Calculated properties

Compound & Space group & System & Functional & Remark & Result \\
\hline
PbSi₃C₃Sn & P3m1, no. 156 & under biaxial strain of +1.6% in the (0001) plane & r²SCAN+rVV10 & doubtful: the k-mesh, or the interpolation on it, may be too coarse & density of states N(E) averaged over approximately EF ± 0.2 eV 0.193 states/eV per atom \\
GaLiSSe & I2₁2₁2₁, no. 24 & - & SevenNet-0 (machine-learned potential) & without LO-TO splitting & highest-frequency Γ mode without LO–TO splitting 295 cm-1 \\
ScNa₃As₂ & Cmmm, no. 65 & - & PET-MAD-S 1.6 (machine-learned potential) & doubtful: it relaxed to a cell whose proportions differ from the given one's by over 8%; without LO-TO splitting & highest-frequency Γ mode without LO–TO splitting 249 cm-1 \\
CdCa₂Sb & Amm2, no. 38 & lattice parameters set to Ca₂GaSb values & PBE+D3(BJ) & - & density of states N(E) averaged over approximately EF ± 0.2 eV 0.269 states/eV per atom; Fermi velocity averaged over the Fermi surface 4.674 10⁵ m/s \\